We ran transition-state theory on r2SCAN+rVV10 on methoxo(methyl)bis(methylcyclopentadienyl)hafnium adsorbed on a full inhibitor layer of acetic acid (bound by AcOH + NH2* → C2H3O2* + NH3; 4.3 per nm²), less one molecule per cell, on amorphous Si3N4 with 4.3 NH2 and 4.3 NH per nm² (1.16 nm² cell, gas at 10 Pa) (remark: not checked against measurements; one patch of a glass that a learned potential made; the slab has a lower form; with estimated vibrations) and found that its log10 of the equilibrium fractional coverage by the intact molecule, ignoring reactions (250 °C) is -5.5.